{"compound": "NaSbBr6", "space_group": "#84", "method": "r2SCAN+rVV10", "ρ [g/cm³]": 4.20, "decomposition energy (negative if stable) [meV per atom]": -21, "atomization energy per atom [eV per atom]": 2.41}
{"compound": "Mn2As", "space_group": "#129", "method": "DFT (r2SCAN)", "ρ [g/cm³]": 6.52, "decomposition energy (negative if stable) [meV per atom]": -19, "atomization energy per atom [eV per atom]": 3.47, "DOS at EF [per eV per atom]": 0.42}
{"compound": "Nb4Te4I3Cl9", "space_group": "#1", "method": "r2SCAN+D4", "ρ [g/cm³]": 4.39, "decomposition energy (negative if stable) [meV per atom]": 35}
{"compound": "Hf4Co3As4", "space_group": "#215", "system": "spin-restricted", "method": "DFT (r2SCAN)", "ρ [g/cm³]": 10.85, "atomization energy per atom [eV per atom]": 5.50, "DOS at EF [per eV per atom]": 0.22}
{"compound": "CePO", "space_group": "Cmce", "method": "r2SCAN+rVV10", "ρ [g/cm³]": 5.96, "decomposition energy (negative if stable) [meV per atom]": 73, "atomization energy per atom [eV per atom]": 6.08, "DOS at EF [per eV per atom]": 0.35}
{"compound": "Mg2Ga", "space_group": "P-62c", "method": "DFT (r2SCAN)", "ρ [g/cm³]": 3.33, "decomposition energy (negative if stable) [meV per atom]": -3, "atomization energy per atom [eV per atom]": 2.24, "DOS at EF [per eV per atom]": 0.31, "measured": "density = 3.25 g/cm³ (single crystal, X-ray density)"}
{"compound": "Fr3AlCl6", "space_group": "#57", "method": "r2SCAN+rVV10", "ρ [g/cm³]": 4.63, "decomposition energy (negative if stable) [meV per atom]": 14}
{"compound": "Ca2Ir5B4", "space_group": "#69", "method": "DFT (PBE)", "ρ [g/cm³]": 11.66, "decomposition energy (negative if stable) [meV per atom]": 9, "atomization energy per atom [eV per atom]": 6.57, "DOS at EF [per eV per atom]": 0.39}
{"compound": "CaMn2O4", "space_group": "#63", "method": "r2SCAN+U+rVV10", "ρ [g/cm³]": 4.81, "measured": "CaMn2O4 (marokite, Pbcm): density = 4.63 g/cm³ (calculated from X-ray cell)"}
{"compound": "Na2PbSnO4", "space_group": "#13", "method": "DFT (r2SCAN)", "ρ [g/cm³]": 6.40, "decomposition energy (negative if stable) [meV per atom]": 128, "atomization energy per atom [eV per atom]": 4.08}
{"compound": "RbTlAu2Br6", "space_group": "#11", "method": "r2SCAN+rVV10", "ρ [g/cm³]": 6.06, "decomposition energy (negative if stable) [meV per atom]": 2, "atomization energy per atom [eV per atom]": 2.70}
{"compound": "TaWC2", "space_group": "P63/mmc", "method": "DFT (r2SCAN)", "ρ [g/cm³]": 14.93, "atomization energy per atom [eV per atom]": 8.09, "DOS at EF [per eV per atom]": 0.157}
{"compound": "AgHgTeI", "space_group": "#51", "method": "r2SCAN+rVV10", "ρ [g/cm³]": 6.94, "decomposition energy (negative if stable) [meV per atom]": 15, "atomization energy per atom [eV per atom]": 2.19}
{"compound": "CsAgSiAs2", "space_group": "Cccm", "method": "DFT (r2SCAN)", "ρ [g/cm³]": 4.69, "decomposition energy (negative if stable) [meV per atom]": -25, "atomization energy per atom [eV per atom]": 3.16}
{"compound": "Li3MgNi4O8", "space_group": "#10", "method": "DFT (r2SCAN)", "ρ [g/cm³]": 4.94, "decomposition energy (negative if stable) [meV per atom]": 22, "atomization energy per atom [eV per atom]": 4.65, "DOS at EF [per eV per atom]": 0.09}
{"compound": "Rb2AgAlC6", "space_group": "#25", "method": "DFT (r2SCAN)", "ρ [g/cm³]": 2.86, "decomposition energy (negative if stable) [meV per atom]": 378, "atomization energy per atom [eV per atom]": 5.06}
{"compound": "(HBr)2(SBr2)", "space_group": "#5", "method": "rev-vdW-DF2", "ρ [g/cm³]": 2.95, "decomposition energy (negative if stable) [meV per atom]": 81}
{"compound": "LuAgH2", "space_group": "#99", "method": "DFT (r2SCAN)", "ρ [g/cm³]": 9.09, "atomization energy per atom [eV per atom]": 3.23}
{"compound": "Ca9Ag2Zn7", "space_group": "#47", "method": "DFT (r2SCAN)", "ρ [g/cm³]": 3.34, "decomposition energy (negative if stable) [meV per atom]": 65, "atomization energy per atom [eV per atom]": 2.14, "DOS at EF [per eV per atom]": 0.70}
{"compound": "MgVB4", "space_group": "#71", "system": "spin-restricted", "method": "DFT (r2SCAN)", "ρ [g/cm³]": 3.88, "atomization energy per atom [eV per atom]": 5.63, "DOS at EF [per eV per atom]": 0.26}
{"compound": "Lu4C3", "space_group": "I-43d", "method": "DFT (r2SCAN)", "ρ [g/cm³]": 11.16, "decomposition energy (negative if stable) [meV per atom]": -8, "atomization energy per atom [eV per atom]": 6.24}
{"compound": "Ho3Mg3RhAu2", "space_group": "#189", "method": "DFT (r2SCAN)", "ρ [g/cm³]": 9.08, "decomposition energy (negative if stable) [meV per atom]": 25, "DOS at EF [per eV per atom]": 0.89}
{"compound": "CsTl4BrF4", "space_group": "#65", "method": "r2SCAN+rVV10", "ρ [g/cm³]": 7.47, "atomization energy per atom [eV per atom]": 3.41}
{"compound": "BeAlMoO4", "space_group": "Pnma", "method": "r2SCAN+U", "ρ [g/cm³]": 4.87, "decomposition energy (negative if stable) [meV per atom]": -15}
{"compound": "Sc3FeAl3Si2", "space_group": "#189", "method": "DFT (r2SCAN)", "ρ [g/cm³]": 3.64, "decomposition energy (negative if stable) [meV per atom]": -22, "atomization energy per atom [eV per atom]": 4.75, "DOS at EF [per eV per atom]": 0.24}
{"compound": "ZrMnSiH", "space_group": "P4/nmm", "system": "no spin", "method": "DFT (PBE)", "ρ [g/cm³]": 6.03, "atomization energy per atom [eV per atom]": 4.75, "DOS at EF [per eV per atom]": 1.31}
{"compound": "MnCl2·2H2O", "space_group": "C2/m", "method": "r2SCAN+rVV10", "ρ [g/cm³]": 2.39, "decomposition energy (negative if stable) [meV per atom]": -1, "atomization energy per atom [eV per atom]": 3.63, "measured": "density = 2.259 g/cm³ (298 K, X-ray diffraction)"}
{"compound": "YBi2O4Cl", "space_group": "#123", "method": "r2SCAN+rVV10", "ρ [g/cm³]": 7.66, "decomposition energy (negative if stable) [meV per atom]": -88, "atomization energy per atom [eV per atom]": 5.07}
{"compound": "LuSBr", "space_group": "#59", "method": "DFT (r2SCAN)", "ρ [g/cm³]": 5.41, "atomization energy per atom [eV per atom]": 5.11, "measured": "density = 5.67 g/cm³ (FeOCl type, X-ray density)"}
{"compound": "Li4VO4Cl", "space_group": "#4", "method": "DFT (r2SCAN)", "ρ [g/cm³]": 2.50, "decomposition energy (negative if stable) [meV per atom]": 23, "atomization energy per atom [eV per atom]": 4.80}
{"compound": "KTi2F6", "space_group": "Fm-3m", "method": "r2SCAN+U", "ρ [g/cm³]": 3.03, "decomposition energy (negative if stable) [meV per atom]": 44}
{"compound": "ScMn2Fe4Ga6", "space_group": "#71", "method": "DFT (r2SCAN)", "ρ [g/cm³]": 7.24, "decomposition energy (negative if stable) [meV per atom]": 18, "atomization energy per atom [eV per atom]": 3.82, "DOS at EF [per eV per atom]": 0.52}